h-BN, B-on-N antisite neighboring a B-on-N antisite, at the measured lattice, charge +1, spin 1/2, about Cs symmetry, nucleus: B with 4 B at 1.56 to 1.81 Å, part of the defect and with the most spin, mean of 2 alike by DD-PBE0 on HSE06 geometries → isotropic ¹¹B hyperfine coupling a 14.4 MHz, axial ¹¹B hyperfine coupling b (A∥ = a + 2b) 14.7 MHz, quadrupole coupling eQVzz/h of ¹¹B 4.39 MHz, net spin on the atom (in its Voronoi cell) 0.253 electrons
α-GaN, substitutional Zn on the Ga site neighboring substitutional B on the Ga site, charge 0, spin 1/2, about C1 symmetry, nucleus: B with 3 N at 1.49 to 1.55 Å, part of the defect, 2.78 Å from the atom with the most spin by PBEsol on HSE06 geometries → isotropic ¹¹B hyperfine coupling a 0.40 MHz, axial ¹¹B hyperfine coupling b (A∥ = a + 2b) 0.40 MHz, quadrupole coupling eQVzz/h of ¹¹B 3.32 MHz, net spin on the atom (in its Voronoi cell) 0.000 electrons
3C-SiC, substitutional B on the Si site neighboring substitutional Al on the Si site, 3C polytype, charge -1, spin 1/2, about Cs symmetry, nucleus: B with 4 C at 1.69 to 1.86 Å, part of the defect, 1.69 Å from the atom with the most spin by HSE06 (remark: in a test radical the isotropic part was over 25% off the all-electron value) → isotropic ¹¹B hyperfine coupling a -20.8 MHz, axial ¹¹B hyperfine coupling b (A∥ = a + 2b) 2.24 MHz
periclase (MgO), H interstitial defect neighboring substitutional B on the Mg site, charge +1, spin 1/2, about Cs symmetry, nucleus: B with 3 O at 1.47 to 1.51 Å, 1 H at 1.56 Å and 3 Mg at 2.49 to 2.52 Å, part of the defect and with the most spin by PBEsol on HSE06 geometries (remark: this charge is never the stable one) → isotropic ¹¹B hyperfine coupling a 320 MHz, axial ¹¹B hyperfine coupling b (A∥ = a + 2b) 29.5 MHz, quadrupole coupling eQVzz/h of ¹¹B -0.63 MHz, net spin on the atom (in its Voronoi cell) 0.314 electrons